First-principles data

Calculations on Zr6CoAlSb (P-62c) with PBE (remark: doubtful: it includes the strain energy of another functional's geometry) yield an energy relative to the ordered P-6 structure of 2.214 meV/atom.